Simulation summary

crystal  symmetry  system  theory  remark  principal value of A(⁴⁷Ti) with the smallest magnitude [MHz]  ⁴⁷Ti hyperfine matrix eigenvalue with the second-largest absolute value [MHz]  ⁴⁷Ti principal hyperfine coupling constant (largest in magnitude) [MHz]  core-polarization contribution to the ⁴⁷Ti isotropic hyperfine coupling [MHz]
rutile (TiO2)  -  Ag substituting for Ti, charge -2, spin 1/2, about C2h symmetry, nucleus: Ti with 6 O at 1.85 to 2.00 Å, 3.58 Å from the atom with the most spin, mean of 4 alike  HSE06  hardly checked against measurements for such a metal  -0.18  0.27  0.71  0.39
HfZrO4 (hafnium zirconium oxide)  Pc  F–Ti defect pair (F_O–Ti_Hf), polar orthorhombic phase, Hf and Zr in alternate (001) planes, charge +2, spin 1/2, on the O site with 1 Hf and 2 Zr at a mean 2.11 Å, about C1 symmetry, nucleus: Ti with 6 O at 1.88 to 2.11 Å and 1 F at 2.44 Å, part of the defect, 2.1 Å from the atom with the most spin  HSE06  transition-metal guests' couplings missed their lab check; much of the isotropic part may be the PAW potential's error; the orbital term is left out, and may be large  4.15  4.51  5.02  -2.15